Calculated properties

We ran r2SCAN on the (110) Al₂S₄Zn surface (I4̄) (a half-occupied layer of AlS₂ termination above ZnAlS₂) and found that its surface energy is 0.84 J m-2.

When the (010) orthorhombic CdP₂ surface (P termination above Cd) is calculated with r2SCAN, the surface energy is 0.87 J m-2.

We ran r2SCAN on the (110) Ca₂Ge₃O₈ surface (C2/m) (O termination above O and CaGe) and found that its surface energy is 0.99 J m-2.

When the (101̄1) Ga₂La₂Te surface (R3̄m) (La termination above Ga) is calculated with r2SCAN+rVV10, the surface energy is 1.23 J m-2.

We ran r2SCAN+rVV10 on the (100) orthorhombic GeS surface (Pnma) (Ge termination above S) and found that its surface energy is 0.25 J m-2.

We ran r2SCAN on the (001) InPdSr surface (Pnma) (Sr termination above Pd) and found that its surface energy is 0.89 J m-2.

We ran r2SCAN+rVV10 on the (110) B2 BaSe surface (BaSe termination above BaSe) and found that its surface energy is 0.63 J m-2.

We ran r2SCAN+U on the (213̄4) O₆Ta₃Ti surface (R3̄) (TiO2 (out of O6Ta3Ti) termination above TaO2 (out of O6Ta3Ti), TiTa2O4 (out of O6Ta3Ti), Ta3O4 (out of O6Ta3Ti) and O6Ta3Ti) and found that its surface energy is 1.36 J m-2.

We ran r2SCAN on the (010) tau7-Al₃Fe₂Si₃ surface (Al termination above Fe₄Al₄Si₆) and found that its surface energy is 1.51 J m-2.

We ran r2SCAN+rVV10 on the (10-1) surface of PSe (P21/c) (ending in Se over P) and found that its surface energy is 0.15 J m-2.

We ran r2SCAN on the (110) Ga₂Nb₃ surface (P4/mbm) (a half-occupied layer of Nb₂Ga₂ termination above Ga) and found that its surface energy is 2.65 J m-2.

When the (001) surface of VSb2O5 (Pnma) (ending in half a plane of O over half a plane of Sb, half a plane of V, half a plane of O, half a plane of O, O, half a plane of O, half a plane of V, half a plane of Sb, 2 Sb, V, 2 O, half a plane of O and 4 O) is calculated with r2SCAN+U, the surface energy is 0.13 J m-2.